Simulation summary

At the r2SCAN+SOC level, ZrMoGe in Pnma, #62 (relaxed using the r2SCAN functional, b the shortest axis and c the longest) shows a ballistic conductance per area (across the (001) plane) of 0.335 ×10¹⁵ S/m², a ballistic conductance per area (across the (100) plane) of 0.366 ×10¹⁵ S/m², a ballistic conductance per area (across the (010) plane) of 0.278 ×10¹⁵ S/m², a ballistic conductance per area (across the (110) plane) of 0.293 ×10¹⁵ S/m², a ballistic conductance per area (across the (101) plane) of 0.348 ×10¹⁵ S/m² and a ballistic conductance per area (across the (011) plane) of 0.282 ×10¹⁵ S/m².
At the GGA-PBEsol level, ScAuSi in P-6m2, #187 (r2SCAN-relaxed structure) shows a ballistic conductance per area (across the (0001) plane) of 0.0851 ×10¹⁵ S/m², a ballistic conductance per area (across the (10-10) plane) of 0.0912 ×10¹⁵ S/m², a ballistic conductance per area (across the (11-20) plane) of 0.0917 ×10¹⁵ S/m² and a ballistic conductance per area (across the (10-11) plane) of 0.0941 ×10¹⁵ S/m².
According to LAK, LiRh3 in Imm2, #44 (r2SCAN-relaxed structure, a < c < b) has a ballistic conductance per area (across the (111) plane) of 1.32 ×10¹⁵ S/m².
At the HSE level, LiRhAl2 in Fm-3m, #225 (r2SCAN-relaxed structure) shows a ballistic conductance per area (across the (001) plane) of 0.901 ×10¹⁵ S/m², a ballistic conductance per area (across the (110) plane) of 0.887 ×10¹⁵ S/m² and a ballistic conductance per area (across the (111) plane) of 0.905 ×10¹⁵ S/m².
At the GGA-PBEsol level, TlCu2S2 in I4/mmm (r2SCAN structure) shows a ballistic conductance per area (across the (001) plane) of 0.195 ×10¹⁵ S/m², a ballistic conductance per area (across the (100) plane) of 0.427 ×10¹⁵ S/m², a ballistic conductance per area (across the (110) plane) of 0.416 ×10¹⁵ S/m², a ballistic conductance per area (across the (101) plane) of 0.415 ×10¹⁵ S/m² and a ballistic conductance per area (across the (111) plane) of 0.413 ×10¹⁵ S/m².
According to r2SCAN+SOC, SrRh6As4 in P-6m2 (r2SCAN structure) has a ballistic conductance per area (across the (0001) plane) of 0.387 ×10¹⁵ S/m², a ballistic conductance per area (across the (10-10) plane) of 0.380 ×10¹⁵ S/m², a ballistic conductance per area (across the (11-20) plane) of 0.388 ×10¹⁵ S/m² and a ballistic conductance per area (across the (10-11) plane) of 0.383 ×10¹⁵ S/m².
According to r²SCAN, B2 RuGa in Pm-3m (r2SCAN structure) has a ballistic conductance per area (across the (001) plane) of 1.23 ×10¹⁵ S/m², a ballistic conductance per area (across the (110) plane) of 1.30 ×10¹⁵ S/m² and a ballistic conductance per area (across the (111) plane) of 1.31 ×10¹⁵ S/m².
At the r²SCAN level, SrSi2 in P4332 (r2SCAN structure) (remark: its Fermi surface is small, so slight doping could change this greatly; it has a gap, or nearly one, in some functional, so may be no metal) shows a ballistic conductance per area (across the (001) plane) of 0.0263 ×10¹⁵ S/m², a ballistic conductance per area (across the (110) plane) of 0.0273 ×10¹⁵ S/m² and a ballistic conductance per area (across the (111) plane) of 0.0277 ×10¹⁵ S/m².
According to TASK, Rh2Si in Pnma, #62 (remark: not checked against measurements) has a ballistic conductance per area (across the (111) plane) of 0.518 ×10¹⁵ S/m² and a ballistic conductance per area (mean over all planes) of 0.544 ×10¹⁵ S/m².
According to HSE, Li2Tl in Cmcm, #63 (r2SCAN-relaxed structure, a < c < b) has a ballistic conductance per area (across the (001) plane) of 0.606 ×10¹⁵ S/m², a ballistic conductance per area (across the (100) plane) of 0.487 ×10¹⁵ S/m², a ballistic conductance per area (across the (010) plane) of 0.396 ×10¹⁵ S/m², a ballistic conductance per area (across the (110) plane) of 0.488 ×10¹⁵ S/m², a ballistic conductance per area (across the (101) plane) of 0.547 ×10¹⁵ S/m² and a ballistic conductance per area (across the (011) plane) of 0.583 ×10¹⁵ S/m².
At the LAK level, CrB-type YSi in Cmcm (r2SCAN structure, axes c < a < b) shows a ballistic conductance per area (across the (111) plane) of 0.514 ×10¹⁵ S/m².
At the r2SCAN+SOC level, RhSn in P213 (r2SCAN structure) shows a ballistic conductance per area (across the (001) plane) of 0.151 ×10¹⁵ S/m², a ballistic conductance per area (across the (110) plane) of 0.154 ×10¹⁵ S/m² and a ballistic conductance per area (across the (111) plane) of 0.155 ×10¹⁵ S/m².
According to GGA-PBEsol, TiRh3 in Pm-3m, #221 (remark: not checked against measurements) has a ballistic conductance per area (across the (001) plane) of 1.10 ×10¹⁵ S/m², a ballistic conductance per area (across the (110) plane) of 1.08 ×10¹⁵ S/m², a ballistic conductance per area (across the (111) plane) of 1.09 ×10¹⁵ S/m² and a ballistic conductance per area (mean over all planes) of 1.09 ×10¹⁵ S/m².
According to r²SCAN, C54 titanium digermanide (relaxed using the r2SCAN functional, a the shortest axis and c the longest) has a ballistic conductance per area (across the (111) plane) of 0.540 ×10¹⁵ S/m².
According to r²SCAN, Y2Au2Sn in P42/mnm, #136 (r2SCAN-relaxed structure) has a ballistic conductance per area (across the (001) plane) of 0.368 ×10¹⁵ S/m², a ballistic conductance per area (across the (100) plane) of 0.199 ×10¹⁵ S/m², a ballistic conductance per area (across the (110) plane) of 0.200 ×10¹⁵ S/m², a ballistic conductance per area (across the (101) plane) of 0.321 ×10¹⁵ S/m² and a ballistic conductance per area (across the (111) plane) of 0.297 ×10¹⁵ S/m².
At the GGA-PBEsol level, C40 vanadium disilicide (r2SCAN-relaxed structure) shows a ballistic conductance per area (across the (0001) plane) of 0.438 ×10¹⁵ S/m², a ballistic conductance per area (across the (10-10) plane) of 0.425 ×10¹⁵ S/m², a ballistic conductance per area (across the (11-20) plane) of 0.431 ×10¹⁵ S/m² and a ballistic conductance per area (across the (10-11) plane) of 0.461 ×10¹⁵ S/m².
At the r2SCAN (VASP) level, MoPt in Pmma (remark: not checked against measurements) shows a ballistic conductance per area (across the (001) plane) of 0.453 ×10¹⁵ S/m², a ballistic conductance per area (across the (100) plane) of 0.735 ×10¹⁵ S/m², a ballistic conductance per area (across the (010) plane) of 0.839 ×10¹⁵ S/m², a ballistic conductance per area (across the (110) plane) of 0.883 ×10¹⁵ S/m², a ballistic conductance per area (across the (101) plane) of 0.654 ×10¹⁵ S/m² and a ballistic conductance per area (across the (011) plane) of 0.798 ×10¹⁵ S/m².
At the RPBE level, Heusler Cu2TiAl (remark: not checked against measurements) shows a ballistic conductance per area (across the (001) plane) of 0.588 ×10¹⁵ S/m², a ballistic conductance per area (across the (110) plane) of 0.627 ×10¹⁵ S/m², a ballistic conductance per area (across the (111) plane) of 0.669 ×10¹⁵ S/m² and a ballistic conductance per area (mean over all planes) of 0.633 ×10¹⁵ S/m².
At the r²SCAN level, hexagonal close-packed sodium (r2SCAN-relaxed structure) shows a ballistic conductance per area (across the (0001) plane) of 0.525 ×10¹⁵ S/m², a ballistic conductance per area (across the (10-10) plane) of 0.525 ×10¹⁵ S/m², a ballistic conductance per area (across the (11-20) plane) of 0.525 ×10¹⁵ S/m² and a ballistic conductance per area (across the (10-11) plane) of 0.524 ×10¹⁵ S/m².
At the HSE level, Ti5CuSb3 in P63/mcm (r2SCAN structure) shows a ballistic conductance per area (across the (0001) plane) of 0.404 ×10¹⁵ S/m², a ballistic conductance per area (across the (10-10) plane) of 0.256 ×10¹⁵ S/m², a ballistic conductance per area (across the (11-20) plane) of 0.260 ×10¹⁵ S/m² and a ballistic conductance per area (across the (10-11) plane) of 0.368 ×10¹⁵ S/m².
At the LAK level, Pt2Al in Pmma (r2SCAN structure, axes b < c < a) shows a ballistic conductance per area (across the (001) plane) of 0.112 ×10¹⁵ S/m², a ballistic conductance per area (across the (100) plane) of 0.141 ×10¹⁵ S/m², a ballistic conductance per area (across the (010) plane) of 0.163 ×10¹⁵ S/m², a ballistic conductance per area (across the (110) plane) of 0.164 ×10¹⁵ S/m², a ballistic conductance per area (across the (101) plane) of 0.118 ×10¹⁵ S/m² and a ballistic conductance per area (across the (011) plane) of 0.155 ×10¹⁵ S/m².
At the r2SCAN+SOC level, molybdenum antimonide in Im-3m, #229 (r2SCAN-relaxed structure) shows a ballistic conductance per area (across the (001) plane) of 0.282 ×10¹⁵ S/m², a ballistic conductance per area (across the (110) plane) of 0.294 ×10¹⁵ S/m² and a ballistic conductance per area (across the (111) plane) of 0.301 ×10¹⁵ S/m².
According to r²SCAN, face-centered cubic barium (r2SCAN-relaxed structure) (remark: the lattice has imaginary phonons at 295 K in one or more functionals) has a ballistic conductance per area (across the (001) plane) of 0.198 ×10¹⁵ S/m², a ballistic conductance per area (across the (110) plane) of 0.199 ×10¹⁵ S/m² and a ballistic conductance per area (across the (111) plane) of 0.188 ×10¹⁵ S/m².
According to GGA-PBEsol, Ca2Cu2Ga in Immm, #71 (relaxed using the r2SCAN functional, a the shortest axis and c the longest) has a ballistic conductance per area (across the (111) plane) of 0.561 ×10¹⁵ S/m².